Compound	Symmetry	Case	Method	Remark	Result
Mg6TiO8	Fm-3m	+2% uniaxial strain along [001], other dimensions held	DFT (PBEsol)	doubtful	electron effective mass m* 2.81 m_e
AgAlFBr3	P1	-	DFT (PBEsol)	-	reciprocal of the direction-averaged inverse hole effective mass 2.059 m_e
RePd5	Cmmm	(001) in-plane biaxial strain of +1.2%	r2SCAN meta-GGA	-	computed band-gap energy 0.0 eV
Zr2MnFeIr2Al2	P-4m2	-	SCAN+rVV10	doubtful: it includes the strain energy of another functional's geometry	enthalpy of formation -0.7 eV per atom
Ga2AlP3	Cm	-	DFT (PBEsol)	doubtful	electron effective mass m* 0.33 m_e
RuVCoGa	F-43m	-	HSE06 hybrid DFT	-	density of states within about 0.2 eV of the Fermi energy 0.317 states/eV per atom; spin polarization near E_F 99.91 %; maximum local spin moment 1.604 Bohr magnetons
Re5Al	Cmmm	-	DFT (PBEsol)	-	calculated density 18.26 g/cm³; average nearest-neighbor distance ⟨d_NN⟩ 2.665 Å; cell length a 3.986 Å; b-axis length 10.90 Å; c-axis length 4.012 Å; average Al-site bond length (12 nearest neighbors) 2.752 Å
MnFe3	R-3m	-	MEAM (force field)	-	volume 12 Å3/atom